Simulation summary

formula	space group	functional	V/N [A^3/atom]
Rb2PbCd2Se4	C2/m	WC	30.0
rhombohedral CdN2Si	R-3m, rhombohedral	PBEsol	15.1